Computed values

Crystal & System & Functional & Remark & Result \\
\hline
GaAs (F-43m) with Ca on 3.12% of the Ga sites (6.9×10²⁰ cm⁻³) & periodic array of neutral dopants, at the undoped r2SCAN lattice, no spin-orbit coupling & HSE06 on r²SCAN geometries & this method missed its lab check & optical bandgap increase with EF lowered rigidly in the undoped host bands to give the same hole count 0.437 eV; optical effective mass of the undoped host at the same hole concentration in the rigid-band approximation 0.403 mₑ; bare plasma frequency ωp of the pristine host under rigid-band p-type doping to the same carrier density 1.53 eV \\
ZnSe (F-43m) with Br on 3.12% of the Se sites (6.9×10²⁰ cm⁻³) & periodic array of neutral dopants, at the undoped r2SCAN lattice, no spin-orbit coupling & TASK on r²SCAN geometries & the same calculation in HSE06 missed its lab check; the sampled k-points may miss some valleys & optical gap widening in a charged cell of the undoped host with as many extra electrons and a uniform positive background 1.122 eV; m*_opt (undoped host + jellium, same electron concentration) 0.409 mₑ; unscreened ħω_p (undoped host, same electron count, jellium background) 1.52 eV \\
Br-doped γ-InSe (space group R3m), 3.12% Br on the Se sublattice, 5.3×10²⁰ cm⁻³ & bulk layered solid, neutral supercell doping, In-bonded site (3 neighbors) in the +z half of its layer, frozen undoped r2SCAN+rVV10 lattice, site point group 3m, scalar-relativistic (no SOC) & TASK on r²SCAN+rVV10 geometries & the same calculation in HSE06 missed its lab check; another form is close in energy, and other methods may prefer it; the sampled k-points may miss some valleys & optical gap widening in a charged cell of the undoped host with as many extra electrons and a uniform positive background 0.813 eV; m*_opt (undoped host + jellium, same electron concentration) 0.392 mₑ; unscreened ħω_p (undoped host, same electron count, jellium background) 1.37 eV \\
2H-phase MoTe2 (P63/mmc) with 3.12% V-for-Mo substitution (dopant concentration 4.1×10²⁰ cm⁻³) & layered bulk, periodic dopants (q = 0), undoped r2SCAN+rVV10 cell, w/o SOC & TASK on r²SCAN+rVV10 geometries & the same calculation in HSE06 missed its lab check & optical bandgap increase with EF lowered rigidly in the undoped host bands to give the same hole count 0.083 eV; optical effective mass of the undoped host at the same hole concentration in the rigid-band approximation 1.10 mₑ; bare plasma frequency ωp of the pristine host under rigid-band p-type doping to the same carrier density 0.712 eV \\
F-43m phase of ZnSe with N-for-Se substitution at 6.25% of the Se positions (doping level 1.4×10²¹ cm⁻³) & without spin-orbit coupling, periodic arrangement of neutral dopant atoms, undoped bulk r2SCAN cell dimensions & TASK on r²SCAN geometries & the same calculation in HSE06 missed its lab check & optical bandgap increase with EF lowered rigidly in the undoped host bands to give the same hole count 0.425 eV; optical effective mass of the undoped host at the same hole concentration in the rigid-band approximation 0.716 mₑ; bare plasma frequency ωp of the pristine host under rigid-band p-type doping to the same carrier density 1.63 eV \\
F-43m ZnSe containing 6.9×10²⁰ cm⁻³ of P_Se defects (3.12% of Se sites) & without spin-orbit coupling, periodic arrangement of neutral dopant atoms, undoped bulk r2SCAN cell dimensions & HSE06 on r²SCAN geometries & this method missed its lab check & energy upshift ΔE of the fundamental absorption edge 0.183 eV; optical effective mass of holes m*_opt 0.679 mₑ; unscreened plasma energy ħω_p 1.18 eV \\
ZnTe (F-43m) with N on 6.25% of the Te sites (1.1×10²¹ cm⁻³) & periodic array of neutral dopants, at the undoped r2SCAN+rVV10 lattice, no spin-orbit coupling & r²SCAN & the same calculation in HSE06 missed its lab check & optical bandgap increase with EF lowered rigidly in the undoped host bands to give the same hole count 0.454 eV; optical effective mass of the undoped host at the same hole concentration in the rigid-band approximation 0.543 mₑ; bare plasma frequency ωp of the pristine host under rigid-band p-type doping to the same carrier density 1.68 eV \\
β-Ga2O3:I (C2/m) with [I] = 3.2×10²¹ cm⁻³ (5.56% of the O sites) & neutral dopants repeated periodically, site with 3 Ga neighbors of which 1 tetrahedral, r2SCAN lattice constants of the undoped host, SOC neglected & LAK on r²SCAN geometries & the same calculation in HSE06 missed its lab check & optical band gap widening of the undoped host with the same number of electrons in the rigid-band model 1.893 eV; electron optical mass (pristine host, rigid-band model, same carrier concentration) 0.587 mₑ; unscreened plasma frequency ħω_p (rigid-band model of the undoped host, same electron density) 2.73 eV \\
Cd-doped Ge (Fd-3m, 3.12 at.% substitutional Cd, 1.4×10²¹ cm⁻³) & non-SOC calculation, ordered array of neutral impurities, host at its undoped r2SCAN lattice constants, conduction band edge defined at L & r²SCAN & the same calculation in HSE06 missed its lab check & optical bandgap increase with EF lowered rigidly in the undoped host bands to give the same hole count 1.310 eV; optical effective mass of the undoped host at the same hole concentration in the rigid-band approximation 0.359 mₑ; bare plasma frequency ωp of the pristine host under rigid-band p-type doping to the same carrier density 3.24 eV \\
F-43m InSb containing 9.0×10²⁰ cm⁻³ of Se_Sb defects (6.25% of Sb sites) & periodic doping, neutral charge state, lattice vectors held at pristine r2SCAN+rVV10 values, SOC off & HSE06 on r²SCAN geometries & this method missed its lab check & optical band gap widening of the undoped host with the same number of electrons in the rigid-band model 1.222 eV; electron optical mass (pristine host, rigid-band model, same carrier concentration) 0.201 mₑ; unscreened plasma frequency ħω_p (rigid-band model of the undoped host, same electron density) 2.49 eV \\
F-43m InSb containing 4.5×10²⁰ cm⁻³ of Ge_Sb defects (3.12% of Sb sites) & periodic doping, neutral charge state, lattice vectors held at pristine r2SCAN+rVV10 values, SOC off & LAK on r²SCAN geometries & the same calculation in HSE06 missed its lab check & optical bandgap increase with EF lowered rigidly in the undoped host bands to give the same hole count 0.399 eV; optical effective mass of the undoped host at the same hole concentration in the rigid-band approximation 0.380 mₑ; bare plasma frequency ωp of the pristine host under rigid-band p-type doping to the same carrier density 1.28 eV \\